First-principles data

Task: estimate the ωB97M-V/SMD//B3LYP-D4 result for transition state 3 for the OH⁻-mediated scission of the Si–Si bond in Si(SiH3)(OH)2–SiH3 (model cluster for Si) in water (no further explicit waters, etchant at 1 mol/L, associative path; at this point: H transfer).
Answer: intrinsic atomic orbital charge on the central Si 1.55 e and intrinsic atomic orbital charge on the leaving Si -0.04 e

Q: What does ωB97M-V/SMD//B3LYP-D4 give for the third intermediate in the aqueous cleavage of the Si-Si bond of SiF3-SiH2PH2 (a cluster model of phosphorus-doped silicon) by HF2⁻ (3 further explicit waters, etchant at 1 mol/L, associative path; at this point: with the bond broken and a new group on the center)?
A: The intrinsic atomic orbital charge on the central Si is 2.10 e and the intrinsic atomic orbital charge on the leaving Si is -0.19 e.

Q: What does ωB97M-V/SMD//B3LYP-D4 give for the second intermediate in the F⁻-mediated aqueous cleavage of the Si-Si bond of the silicon model cluster Si(SiH3)F2-SiH3 (4 further explicit waters, etchant at 1 mol/L, associative path; at this point: with the bond broken and a new group on the center)?
A: The intrinsic atomic orbital charge on the central Si is 1.65 e and the intrinsic atomic orbital charge on the leaving Si is -0.28 e.

Q: What does ωB97M-V/SMD//B3LYP-D4 give for TS2 of the water-mediated Si-Si bond cleavage in aqueous solution for the silicon model cluster Si(SiH3)(OH)2-SiH3 (2 further explicit waters, in pure water, direct path with no adduct; at this point: H transfer)?
A: The intrinsic atomic orbital charge on the central Si is 1.54 e and the intrinsic atomic orbital charge on the leaving Si is -0.07 e.